Computed values

Formula & Symmetry & Case & Theory & Result \\
\hline
C4H12F4O2Se2Sn2 & P-1 & P = 1.5 GPa & r2SCAN+D3(BJ) & longest O bond length in the first coordination shell 1.715 Å; volume strain εV -8.318 % \\
LiMgFeO3 & Imm2 & - & r2SCAN & longest O bond length in the first coordination shell 2.232 Å \\
Mg4 O8 Sn1 Ti1 & P-1 & -1.5% (001) biaxial strain & r2SCAN & longest O bond length in the first coordination shell 2.223 Å; out-of-plane strain normal to (001) 1.068 % \\
Bi1 O5 Tl2 & C2/c & -0.75% [100] uniaxial strain & r2SCAN & longest O bond length in the first coordination shell 2.568 Å; mean transverse normal strain 0.329 % \\
As3 I2 Na1 O4 & Amm2 & P = 4 GPa & HSE06 & longest O bond length in the first coordination shell 2.051 Å; volume strain εV -8.777 % \\
Cd4 Hf3 O12 Sn1 & P-1 & +1.5% [001] uniaxial strain & r2SCAN & longest O bond length in the first coordination shell 2.400 Å; mean transverse normal strain -0.380 % \\
Ca1 Mg1 O10 Ti4 & Amm2 & +0.5% [001] uniaxial strain & HSE06 & longest O bond length in the first coordination shell 2.142 Å \\
C18H16O4S2 & P21/c & at 4 GPa & HSE06+D3 & longest O bond length in the first coordination shell 1.416 Å; volume strain εV -17.48 % \\
Ca2 Nb2 O7 & C2/m & -1% (001) biaxial strain & r2SCAN & longest O bond length in the first coordination shell 1.918 Å; out-of-plane strain normal to (001) 1.247 % \\
Ag1 O5 Te2 & C2/c & +0.8% (001) biaxial strain & r2SCAN+D3(BJ) & longest O bond length in the first coordination shell 2.171 Å; out-of-plane strain normal to (001) -0.756 % \\
C4H8N10O8 & P-1 & at 4.5 GPa & r2SCAN+D3(BJ) & longest O bond length in the first coordination shell 1.345 Å; volume strain εV -13.58 % \\
orthorhombic LaTaO4 & - & - & HSE06 & longest O bond length in the first coordination shell 2.081 Å \\
Cu1 Fe1 O2 & C2/m & +2.4% (001) biaxial strain & PBEsol & longest O bond length in the first coordination shell 2.075 Å; out-of-plane strain normal to (001) -1.240 % \\
C2H5N3O3 & Cc & P = 4 GPa & r2SCAN+D3(BJ) & longest O bond length in the first coordination shell 1.242 Å; volume strain εV -11.79 % \\
F1 O1 P1 & P21 & +3.6% [001] uniaxial strain & HSE06+D3 & longest O bond length in the first coordination shell 1.644 Å \\
C2 K1 O2 Rb1 & Cmcm & +3% [010] uniaxial strain & HSE06 & longest O bond length in the first coordination shell 1.303 Å; mean transverse normal strain -0.388 % \\
Ca1 Cu2 O3 & Pmmn & -1% (001) biaxial strain & r2SCAN & longest O bond length in the first coordination shell 2.019 Å; out-of-plane strain normal to (001) 1.252 % \\
Bi2GeO5 & Cmc21 & - & r2SCAN & longest O bond length in the first coordination shell 2.781 Å \\
calcium ferrite-type CaAl2O4 & Pnma & -3% biaxial strain in the (001) plane & r2SCAN & longest O bond length in the first coordination shell 2.004 Å; out-of-plane strain normal to (001) 1.983 % \\
Hf2 O6 Pb1 Sr1 & Imm2 & +1.5% (100) biaxial strain & HSE06 & longest O bond length in the first coordination shell 2.096 Å; out-of-plane strain normal to (100) -0.924 % \\
gamma-SeO2 & Pmc21 & -1% biaxial strain in the (001) plane & r2SCAN+D3(BJ) & longest O bond length in the first coordination shell 1.808 Å; out-of-plane strain normal to (001) 1.245 % \\
Bi2 O6 W1 & Aea2 & -3% (001) biaxial strain & HSE06 & longest O bond length in the first coordination shell 2.806 Å; out-of-plane strain normal to (001) 1.087 % \\
N1 O1 Ta1 & C2/m & -1.6% (100) biaxial strain & HSE06 & longest O bond length in the first coordination shell 1.953 Å; out-of-plane strain normal to (100) 1.724 % \\
CdCuZn2O4 & P2/m & at 12 GPa & r2SCAN & longest O bond length in the first coordination shell 2.300 Å; volume strain εV -6.253 % \\
C6H14N4O4Te2 & P-1 & P = 0.5 GPa & r2SCAN+D3(BJ) & longest O bond length in the first coordination shell 1.444 Å; volume strain εV -4.461 % \\
C13H12Cl2N2OZn & P-1 & - & HSE06+D3 & longest O bond length in the first coordination shell 1.427 Å \\
C12H4I4O2S4 & P-1 & -1% (100) biaxial strain & r2SCAN+rVV10 & longest O bond length in the first coordination shell 1.239 Å; out-of-plane strain normal to (100) 0.791 % \\
O2 Si1 & P212121 & +1% (001) biaxial strain & PBEsol & longest O bond length in the first coordination shell 1.620 Å; out-of-plane strain normal to (001) 0.172 % \\
O1 Ta6 & C2/m & P = 3 GPa & r2SCAN & longest O bond length in the first coordination shell 2.319 Å; volume strain εV -1.327 % \\
C20H18F2N2O4 & P-1 & P = 0.5 GPa & rVV10 & longest O bond length in the first coordination shell 1.268 Å; volume strain εV -2.711 % \\
Sc2Si4O11 & P-1 & at 3 GPa & r2SCAN+D3(BJ) & longest O bond length in the first coordination shell 1.811 Å; volume strain εV -4.507 % \\
V4O9 & Pnma & - & r2SCAN & longest O bond length in the first coordination shell 2.014 Å \\